- CrPb2O5 (space group C2/m): r2SCAN meta-GGA shortest distance from Cr to its first shell of neighbours 1.640 Å, longest distance from Cr to its first shell of neighbours 1.653 Å
- monoclinic CrCsP₂Se₇ (space group C2): DFT (PBE) shortest distance from Cr to its first shell of neighbours 2.538 Å, longest distance from Cr to its first shell of neighbours 2.561 Å
- PdCrO2 (space group C2/m): DFT-LDA shortest distance from Cr to its first shell of neighbours 1.930 Å, longest distance from Cr to its first shell of neighbours 1.931 Å